1. BF* → B* + F* on Ru(0001): rev-vdW-DF2 (remark: not checked against measurements) ΔrE for separately adsorbed species 1.33 eV
2. surface reaction MoO₂I₂(ads) + Zn(ads) → MoO₂I(ads) + ZnI(ads) on Mo(110): harmonic transition-state theory on optB88-vdW//rev-vdW-DF2 (remark: the same calculation in rev-vdW-DF2 missed its lab check on barriers; the barrier may be too low, as DFT didn't follow the whole path) common logarithm of the rate constant of the forward reaction in s⁻¹ per site, at 200 °C and unit coverages 2.0, common logarithm of the rate constant of the forward reaction in s⁻¹ per site, at 300 °C and unit coverages 3.9, common logarithm of the rate constant of the forward reaction in s⁻¹ per site, at 400 °C and unit coverages 5.2
3. rock salt AlN with Mg on 8.33% of the cation sites and Si on 8.33% of the cation sites, stress-free, one quasi-random Al40Mg4Si4N48 cell: LDA (remark: the same calculation in r2SCAN+rVV10 missed its lab check) total energy relative to the wurtzite structure 182.4 meV per formula unit
4. gaseous HfCpF2, name: (cyclopentadienyl)difluorohafnium: ωB97M-V//ωB97X-D3(BJ) energy change on structural relaxation of the cation after vertical ionization -0.12 eV, anion relaxation energy (E_relaxed − E_neutral geometry) -0.03 eV
5. gas-phase dissociative ionization e⁻ + AlCl(NMe2) → Al(NMe2) + Cl⁺ + 2 e⁻: ωB97M-V//ωB97X-D3(BJ) (remark: not checked against measurements) minimum energy thermochemically required for the reaction at 0 K 16.18 eV
6. NH3 adsorbed on α-cristobalite SiO2(101) with 4.9 NH2 per nm², coverage 0.61 per nm², intact: ωB97M-V//r²SCAN+rVV10 (remark: not checked against measurements; the surface is metastable, as it has a lower form) adsorbate binding energy Eb (more negative = stronger binding) -0.41 eV
7. Au(111) with 0.9 Cl per nm² on its terrace, etch step *Au + *Cl → AuCl(g) (the Au is an adatom, and takes Cl from the terrace), 1.16 nm² cell: RPBE//r²SCAN+rVV10 (remark: not checked against measurements; a higher saddle may lie on the way) kinetic barrier 0.01 eV, transition-state energy relative to the adsorbed products 0.31 eV, maximum energy climb along the path through desorption, from any state to a later one 1.17 eV
8. amorphous Ta₂O₅ with 4.7×10¹⁴ OH/cm², HfCl4 adsorbed on a full inhibitor layer of butanethiol (bound by BuSH + OH* → C4H9S* + H2O; 3.1 per nm²), 1.27 nm² cell: transition-state theory on optB88-vdW//r²SCAN+rVV10 (remark: not checked against measurements; one patch of a glass that a learned potential made; the slab has a lower form; with estimated vibrations) kB T² d ln k_des/dT for molecular desorption at 250 °C 1.41 eV, log10(k_des/s⁻¹) for molecular desorption at 150 °C 0.6, log10(k_des/s⁻¹) for molecular desorption at 250 °C 3.9, log10(k_des/s⁻¹) for molecular desorption at 350 °C 6.0
9. anatase TiO₂ supercell of 12 formula units with 1 Ti replaced by Ba and 1 O vacancy, lowest arrangement found, stress-free: PBEsol (remark: the same calculation in r2SCAN+rVV10 missed its lab check; the rutile cell is probably only metastable; the rutile cell is partly reconstructed; the rutile cell can't hold a distortion that may lower it; the anatase cell is partly reconstructed; these methods wrongly put other TiO2 phases below rutile) energy difference ΔE relative to the rutile structure -162.3 meV per formula unit
10. reaction Ir(EtCp)(chd)* + O* → Ir(cyclo[C(CHCH3)CHCHCHCH])(chd)* + OH* on Ir(111), chd: 1,3-cyclohexadiene: RPBE//rev-vdW-DF2 (remark: this method puts whole depositions too far uphill) ΔrE for separately adsorbed species -1.22 eV
11. TiN (100), bare, (1-ethyl-1,4-cyclohexadiene)(ethylbenzene)ruthenium adsorbed on a full inhibitor layer of butanethiol (bound by BuSH → C4H9S* + ½ H2; 5.6 per nm²), less one molecule per cell,, 1.78 nm² cell, gas at 10 Pa: transition-state theory on rev-vdW-DF2//r²SCAN+rVV10 (remark: not checked against measurements; the reference layer relaxed to a lower form; with estimated vibrations) log10 θ_mol,eq (fractional, non-reactive) at 250 °C -10.6
12. polar orthorhombic ZrO₂ (space group 29) with a cation-site Ti fraction of 6.25%, (111) film at 0% biaxial strain, one quasi-random Zr30Ti2O64 cell, single domain, axis 1 the long one and 3 along the polarization as counted from fluorite: LDA (remark: not checked against measurements) C11 383 GPa, C22 386 GPa, C33 367 GPa, C23 127 GPa, C13 116 GPa, C12 154 GPa
13. amorphous InGaZnO4, Ga atom (bonded to 4 O; 2.80 Å from the defect) at interstitial H (charge -1; as H on metal; nearest metals In at 2.1 Å, In at 2.1 Å, Zn at 2.7 Å, Ga at 2.7 Å and In at 2.7 Å): HSE06 on r²SCAN geometries (remark: such values missed their lab check; a learned potential made the glass; usually not the lowest form at this charge) ⁷¹Ga C_Q -14.1 MHz
14. the gas-phase addition MoO2Cl2 + SiH2Cl2 → MoO(SiH2ClO)Cl3: transition-state theory with Eckart tunneling on CCSD(T)//ωB97X-D3(BJ) (remark: not checked against measurements; may be far slower at low pressure; its basis overbinds saddles with such heavy atoms, so the barrier is probably too low) log₁₀[k∞(100 °C)/(cm³ molec⁻¹ s⁻¹)] -27.3, log₁₀[k∞(200 °C)/(cm³ molec⁻¹ s⁻¹)] -24.7, log₁₀[k∞(300 °C)/(cm³ molec⁻¹ s⁻¹)] -23.1, log₁₀[k∞(400 °C)/(cm³ molec⁻¹ s⁻¹)] -21.9
15. carbon-doped oxide (SiCOH) with two CH3 for every three Si (amorphous Si₂₇C₁₈O₄₅H₅₄ model), reaction Si-CH3 + HBr → Si-Br + CH4 of one molecule with one Si-CH3 bond, at one 1.85 Å bond picked as typical, with the attacked Si bonded to 3 O and 1 C, and the leaving C to 3 H and 1 Si at angles of 108°, 112° and 113° to the bond: PBE0-D3(BJ) on r²SCAN+rVV10 geometries (remark: the glass is a bond-switching model) calculated E_LUMO − E_HOMO at Γ for the starting cell without the molecule 7.91 eV, calculated zone-centre energy gap of the cell before the neighbouring molecule reacts 7.66 eV, calculated Eg (supercell, Γ, product state) 7.61 eV
16. gas-phase reaction As(OiPr)3 + H2O → As(OH)(OiPr)2 + iPrOH: ωB97M-V//PBE0-D3(BJ) (remark: not checked against measurements) heat of reaction at 298 K (ΔH, negative if exothermic) 4.0 kJ mol⁻¹, reaction Gibbs energy, ΔrG, at T = 298 K and p = 1 bar -7 kJ mol⁻¹, reaction Gibbs energy, ΔrG, at T = 500 K and p = 1 bar -16 kJ mol⁻¹, reaction Gibbs energy, ΔrG, at T = 700 K and p = 1 bar -26 kJ mol⁻¹
17. Si(100)-(2×1), with one H on each dimer atom, Cl atom (bonded to Hf; one of 4 alike) of intact adsorbed HfCl4, coverage 0.85 per nm²: HSE06 ΔSCF on r²SCAN+rVV10 geometries (remark: its lab check passed, but had no case like this) Cl 2p3/2 XPS peak position on a binding-energy scale zeroed at the adsorbate-free surface's vacuum level and calibrated with one measured line 204.39 eV
18. InGaZnO₄:Ta (R3m, 11.1% substitution on the In site, [Ta] = 1.4×10²¹ cm⁻³), crystal with Ga and Zn in separate layers, periodic array of neutral dopants, at the undoped r2SCAN lattice, no spin-orbit coupling: HSE06 on r²SCAN geometries (remark: this method missed its lab check; the mass is rough, as the band is strongly mixed) electron Drude effective mass 0.899 mₑ, ωp (unscreened) 2.04 eV
19. O-site Cl in amorphous In-Zn mixed oxide ([In]:[Zn] = 1:2), at an O site originally bonded to Zn at 1.92 Å, Zn at 1.99 Å, Zn at 2.08 Å, In at 2.10 Å, Fermi level at the conduction band minimum, against ½Cl2 and ½O2: HSE06 (relaxed in HSE06) (remark: a learned potential made the glass; not checked against measurements; one site in one model) E_f (q = +1) 1.34 eV
20. reaction W(NO)(g) + e⁻ → W⁻(g) + NO(g): ωB97M-V//ωB97X-D3(BJ) (remark: not checked against measurements; a ground state's spin is unsure; spin-contaminated) minimum energy thermochemically required for the reaction at 0 K 1.61 eV
21. epitaxial Pd strained to the in-plane lattice of Zn(0001): RPBE (remark: the same calculation in r2SCAN+rVV10 missed its lab check on wetting; this method wrongly makes the bulk metal magnetic) ΔEf (ML 1) per atom vs. unstrained bulk metal, negative for wetting 0.00 eV, ΔE per atom for adding monolayer 2 from unstrained bulk metal 0.10 eV, ΔE per atom for adding monolayer 3 from unstrained bulk metal 0.10 eV, change in surface free energy from the first ML at 0 K, with the metal chemical potential set to the bulk metal 0.01 J m-2
22. SF₆ adsorbed on the amorphous Al₂O₃ surface carrying 7.2 OH per square nanometre, coverage 0.90 per nm², intact: r²SCAN+rVV10 (remark: not checked against measurements; one small patch, and a learned potential made the glass; the surface is metastable, as it has a lower form; a bond of the surface opens) adsorbate binding energy Eb (more negative = stronger binding) -0.42 eV
23. the reaction PF2* → PF* + F* on Al/Ni-terminated NiAl(110): r²SCAN+rVV10//rev-vdW-DF2 (remark: the same calculation in rev-vdW-DF2 missed its lab check) forward barrier Ea,fwd, referenced to the adsorbed reactant 0.10 eV
24. ionizing electron–Ni(CO)₂(N₂) collision in the gas phase that yields the Ni(CO)₂ cation, a neutral N₂ fragment and 2 free electrons: B2GP-PLYP-D3(BJ)//ωB97X-D3(BJ) (remark: not checked against measurements; the double hybrid and the other functionals disagree) minimum energy thermochemically required for the reaction at 0 K 9.91 eV
25. GaP(110) (clean surface), reaction Al(CH3)3(g) → Al(CH3)2* + CH3* (dissociative adsorption; Al(CH3)2 goes to the P atom and CH3 to the Ga atom) at two bonded surface atoms (bare Ga and bare P), 1.25 nm² cell: r²SCAN+rVV10 (remark: so low a frequency is only rough) lower bound on the magnitude of the TS imaginary frequency 51 cm⁻¹
26. wurtzite AlN with Zn on 8.33% of the cation sites and Hf on 8.33% of the cation sites, (0001) film at +2% biaxial strain, one quasi-random Al40Zn4Hf4N48 cell, single domain: LDA (remark: not checked against measurements) C11 328 GPa, C12 125 GPa, C13 119 GPa, C33 253 GPa, C44 111 GPa
27. gas-phase dissociative electron attachment e⁻ + ZnCl2(NHMe2) → ZnCl(NHMe2) + Cl⁻: r²SCAN-D4//ωB97X-D3(BJ) (remark: not checked against measurements) minimum energy thermochemically required for the reaction at 0 K 1.06 eV
28. dissociative electron attachment to gas-phase HfCl₂(NH₃) producing HfCl₂⁻ and NH₃: CCSD(T)//ωB97X-D3(BJ) (remark: not checked against measurements) minimum energy thermochemically required for the reaction at 0 K -0.58 eV
29. wurtzite-structure GaN containing 12.5 at.% lithium and 12.5 at.% tantalum relative to total cations, stress-free, one quasi-random Ga36Li6Ta6N48 cell, single domain: LDA (remark: the same calculation in r2SCAN+rVV10 missed its lab check; the gap is narrow, which makes responses unsure) piezoelectric tensor component d31 -1.8 pm/V, piezoelectric tensor component d15 -3.0 pm/V
30. H_i in a-In-Ga-Sn-O (In:Ga:Sn = 4:1:1), 155-atom sample no. 1: r²SCAN (remark: a learned potential made the glass; not checked against measurements; the RPA puts such levels lower in energy) (+1/-1) CTL below the CBM (minimum-energy site for each charge, hydridic H only at -1) -1.42 eV
31. copper dialuminide (I4/mcm), vacancy-assisted Ti migration, on Al's site, paired with a vacancy of Al, rich limits set by the pure elements or spontaneous vacancies, ignoring other compounds: RPBE on r²SCAN geometries (remark: the same calculation in r2SCAN missed its lab check; diffusion in real samples may be far faster) Ea for diffusion, equilibrium cv, Cu-rich 1.67 eV, Ea for diffusion, equilibrium cv, Al-rich 1.90 eV
32. gaseous MnO, name: manganese monoxide: B2GP-PLYP-D3(BJ)//ωB97X-D3(BJ) (remark: not checked against measurements; spin-contaminated) electron affinity at the fixed neutral geometry 1.54 eV, adiabatic electron affinity Eea 1.56 eV, anion vertical detachment energy 1.62 eV